Computed values

SnGe2SiO8 [Cmmm] (-1.5% uniaxial strain along [100]) was studied in DFT (PBEsol), where its lowest zone-center optical phonon frequency (negative if imaginary) equals 144.6 1/cm, its direction-averaged optical dielectric constant equals 4.216 and its static refractive index n(0) averaged over directions equals 2.053.
Fe2KAs2 [I4/mmm] (uniaxially strained by -3% along [110]) was studied in DFT (PBE), where its net magnetization equals 0.35 μB/atom.
Within PBE+U, MnCuP2O8 [P21/m] is found to have a cell volume per atom of 13.2 Å^3/atom.
Within HSE03, GeSiO4 [Cmmm] (+1.2% uniaxial strain along [100]) is found to have a calculated band gap Eg of 4.34 eV.